Simulation summary

1. substitutional Pd on the Cu site in amorphous Cu50Zr50, site average: RPBE on r2SCAN geometries (remark: not checked against measurements; a learned potential made the glass; some hops end in hardly any well; sites were chosen for an easy hop of the host's atom) energy barrier for hopping into an adjacent Cu vacancy 0.70 eV